## HgLiFrS₂ (space group I4̄m2)
r2SCAN results
static permittivity: 13.3

## BiLaNa₂S₄ (space group P2/m)
PBEsol results
static permittivity: 27.6